First-principles data

With PBEsol, we obtain for AsLiSiZr(1 0 0) surface (space group No. 129) (7.3 Å thick layer) a vacuum work function of 4.0 eV.